{"formula": "a-SiO2 with a surface OH coverage of 4.1 per nm²", "case": "reaction [C4H12NSi]* + Mo(CO)6 → [C4H12NSi]Mo(CO)5* + CO at a full inhibitor layer of bis(dimethylamino)dimethylsilane (bound by SiMe2(NMe2)2 + H* → SiC4H12N* + C2H7N; 2.1 per nm²), less one molecule per cell,, 1.45 nm² slab cell, gas phase at 10 Pa", "xc": "transition-state theory on rev-vdW-DF2//r2SCAN+rVV10", "remark": "not checked against measurements; an unconfirmed saddle; one patch of a glass that a learned potential made; the reference layer relaxed to a lower form; the slab has a lower form; with estimated vibrations", "log10 of net reaction events per site per second at 150 °C, disregarding competing reactions": -15.5, "log10 of net reaction events per site per second at 250 °C, disregarding competing reactions": -12.5, "log10 of net reaction events per site per second at 350 °C, disregarding competing reactions": -10.4}